With GGA-PBEsol, we obtain for V2CuC [R3m] (remark: without LO-TO splitting) a highest zone-center phonon frequency of 752 cm-1.